Calculated properties

tetragonal As3S3O2 (space group I4/mmm) was studied in SevenNet-0+D3(BJ) (machine-learned potential) (remark: without LO-TO splitting), where its highest optical phonon frequency at Γ equals 500 1/cm.
orthorhombic Mn5Ru (space group Amm2) was studied in SevenNet-0 (machine-learned potential) (remark: without LO-TO splitting), where its highest optical phonon frequency at Γ equals 304 1/cm.